First-principles data

With r2SCAN+rVV10, we obtain for a freestanding (111)-oriented Hf0.5Zr0.5O2 thin film 5 cation layers thick, cut from the ferroelectric orthorhombic Pca2_1 phase (polar axis c, Hf and Zr in alternate planes, with 1 × (O replaced by N on the positive face and H⁺ added on the negative face) per 45 Å² cell) (remark: not checked against measurements) a surface energy (mean of both faces, relative to the crystal and free NH3 and H2O at 0 K) of 1.8 J/m2, an energy relative to the bulk monoclinic (P21/c) phase and free NH3 and H2O at 0 K of 550.6 meV per cation, an energy of the crystal that it was cut from relative to the bulk monoclinic (P21/c) phase of 38.7 meV per cation and an energy change from the bare film (per pair of charges put on the faces, taking up NH3 and giving off H2O, negative if favorable) of 0.819 eV.
Calculations on a vacuum-separated HfO2 (-111) slab containing 5 cation layers and constructed from the monoclinic structure (space group P21/c) (in-plane lattice relaxed, with areas as cut, bare) with r2SCAN on r2SCAN+rVV10 geometries (remark: not checked against measurements) yield a surface energy (mean of both faces) of 1.2 J/m2, an energy relative to the bulk monoclinic (P21/c) phase of 338.8 meV per cation and a magnitude of the difference between its faces' vacuum levels of 0.00 eV.
With LDA on r2SCAN+rVV10 geometries, we obtain for a suspended 6-cation-layer-thick TiO2 membrane cut parallel to the (112) plane of anatase (I41/amd) (with 1 HCl taken up on each face per 29 Å² cell) (remark: not checked against measurements) a surface energy (mean of both faces, relative to the crystal and free HCl at 0 K) of 0.3 J/m2 and an energy change from the bare film (per HCl taken up, negative if favorable) of -1.485 eV.
Calculations on an unsupported 6-cation-layer ZrO2 (100) slab cleaved from the centrosymmetric orthorhombic Pbcn phase (indexed on a 5.0 × 5.6 × 5.2 Å cell, at +3% biaxial strain, bare) with r2SCAN+rVV10 (remark: not checked against measurements; the Pbcn crystal isn't quite a minimum) yield a surface energy (mean of both faces, relative to the equally strained crystal) of 2.0 J/m2, an energy relative to the bulk monoclinic (P21/c) phase without strain of 799.3 meV per cation and a magnitude of the difference between its faces' vacuum levels of 0.00 eV.
Calculations on an unsupported (11-20) nanosheet of 10 cation layers taken from the wurtzite polymorph of ZnO (P6_3mc) (with 1 HF taken up on each face per 29 Å² cell) with PBEsol on r2SCAN+rVV10 geometries (remark: not checked against measurements) yield a surface energy (mean of both faces, relative to the crystal and free HF at 0 K) of 0.4 J/m2, an energy relative to the bulk wurtzite (P63mc) phase and free HF at 0 K of 64.3 meV per cation and an energy change from the bare film (per HF taken up, negative if favorable) of -1.258 eV.
Calculations on an unsupported (11-20) nanosheet of 3 cation layers taken from the wurtzite polymorph of AlN (P6_3mc) (bare) with r2SCAN+rVV10 (remark: not checked against measurements) yield a surface energy (mean of both faces) of 2.8 J/m2, an energy relative to the bulk wurtzite (P63mc) phase of 1560.5 meV per cation and a magnitude of the difference between its faces' vacuum levels of 0.00 eV.
Calculations on a free-standing (01-12)-cut membrane of corundum-structured Al2O3 (R-3c) comprising 8 cationic layers (indexed on a 4.8 × 4.8 × 13.0 Å cell, at +2% biaxial strain, bare) with LDA on r2SCAN+rVV10 geometries (remark: not checked against measurements) yield a surface energy (mean of both faces, relative to the equally strained crystal) of 2.0 J/m2, an energy relative to the bulk α (corundum, R-3c) phase without strain of 423.0 meV per cation, an energy of the equally strained crystal that it was cut from relative to the bulk α (corundum, R-3c) phase without strain of 30.8 meV per cation and a magnitude of the difference between its faces' vacuum levels of 0.00 eV.